Crystal, Symmetry, Functional, Result
CdZr, "P4/nmm, no. 129", r²SCAN, mean atomic volume 21.8 Å^3/atom
SnBi2K2S6, "C2/m, no. 12", r2SCAN shifted to the HSE06 gap + spin-orbit coupling, "calculated absorption onset energy minus bandgap 0.37 eV; optical absorption edge at 10 μm⁻¹ (direct transitions only) 2.66 eV; 589 nm absorption coefficient due to k-conserving transitions 0.17 per μm; ideal solar cell efficiency η (thickness L = 0.5 μm, direct absorption) 15.6 %"
Cd3NaFr4F12, "Im-3m, no. 229", r²SCAN, ΔEf -2.61 eV per atom
KTlTe5, Cm, HSE, calculated band gap Eg 0.33 eV